Formula & Theory & Minimum Mo-Mo distance [Å] \\
\hline
the Σ11 (332)[1-10] symmetric tilt grain boundary in bcc Mo & r²SCAN & 2.53 \\